Calculations on ZnNiOS (space group P63mc) with HSE06 yield a calculated band gap of 2.82 eV.
With HSE06, we obtain for RhSe4 (space group P2_1/c, #14) a calculated band gap of 0.00 eV.
Calculations on K2IF (space group P4/nmm, #129) with HSE06 yield a calculated band gap of 5.43 eV.
With r²SCAN, we obtain for Sc4Ag3Zn2 (space group C2/m, #12) a calculated band gap of 0.00 eV.
With r²SCAN, we obtain for Ti4GaSi7 (space group I-4m2, #119) a calculated band gap of 0.00 eV.
With r²SCAN, we obtain for triclinic potassium gadolinium molybdate a calculated band gap of 3.84 eV.
Calculations on La5AlS4 (space group I4/m, #87) with HSE06 yield a calculated band gap of 0.00 eV.
With HSE06, we obtain for Cs3Y2NpTe6 (space group C2/m, #12) a calculated band gap of 1.82 eV.
Calculations on CaBr2·2H2O (space group C2/m, #12) with HSE06 yield a calculated band gap of 5.93 eV.
Calculations on β-iron(II) sulfate with HSE06 yield a calculated band gap of 4.25 eV.
With r²SCAN, we obtain for ZrIrP (space group Pnma, #62) a calculated band gap of 0.00 eV.
With r²SCAN, we obtain for Hf2N2Te (space group Immm, #71) a calculated band gap of 1.11 eV.
Calculations on BaAgPoF (space group P4/nmm, #129) with HSE06 yield a calculated band gap of 1.68 eV.
With HSE06, we obtain for Rb4EuBr6 (space group R-3c, #167) a calculated band gap of 3.07 eV.
With HSE06, we obtain for Gd2Y2CBr5 (space group C2/m, #12) a calculated band gap of 0.00 eV.
With r²SCAN, we obtain for LaIr2GaP (space group P4/nmm, #129) a calculated band gap of 0.00 eV.
Calculations on Cs2Y2ZrSe6 (space group C2/m, #12) with HSE06 yield a calculated band gap of 2.22 eV.
Calculations on Cr3NiRh6 (space group P21/m) with r²SCAN yield a calculated band gap of 0.00 eV.
With HSE06, we obtain for AgZrO(PO4) (space group C2/c, #15) a calculated band gap of 4.70 eV.
Calculations on Na2PHS4 (space group Pmn21) with HSE06 yield a calculated band gap of 3.30 eV.
Calculations on calcium zincate (CaZn2(OH)6·2H2O) with HSE06 yield a calculated band gap of 5.47 eV.
Calculations on AgAu4Zn2 (space group I4/mmm, #139) with r²SCAN yield a calculated band gap of 0.00 eV.
Calculations on Cs4Re6(CN)4S9 (space group P-1) with HSE06 yield a calculated band gap of 2.20 eV.
With r²SCAN+rVV10, we obtain for CsLaSnI6 (space group P312, #149) a calculated band gap of 2.87 eV.
With HSE06, we obtain for TiSn(BO3)2 (space group R-3, #148) a calculated band gap of 3.17 eV.
Calculations on InCr5Se8 (space group C2/m) with HSE06 yield a calculated band gap of 0.86 eV.
Calculations on GdPdSbO6 (space group P312, #149) with r²SCAN yield a calculated band gap of 2.10 eV.
With HSE06, we obtain for CdTcCl6 (space group P-31m) a calculated band gap of 2.99 eV.
With HSE06, we obtain for FrCuPuSe3 (space group Cmcm, #63) a calculated band gap of 0.97 eV.
With HSE06, we obtain for CaRh2GeSi (space group P4/nmm, #129) a calculated band gap of 0.00 eV.
Calculations on AuGaI4 (space group I-4, #82) with HSE06 yield a calculated band gap of 2.86 eV.
Calculations on Mg5Sn2 (space group Ibam, #72) with r²SCAN yield a calculated band gap of 0.00 eV.